Calculated properties

compound & space group & functional & result \\
\hline
Ta$_{2}$Sc$_{2}$SrBa$_{3}$O$_{12}$ & P4$_{2}$/mcm, tetragonal & DFT (r2SCAN) & ρ 6.88 g/cm³; E$_{hull}$ (compound itself excluded from the hull) 6 meV atom⁻¹; cohesive energy 6.79 eV/atom \\
Ti$_{2}$MnZnO$_{6}$ & R32, rhombohedral & r2SCAN+U & ρ 4.97 g/cm³ \\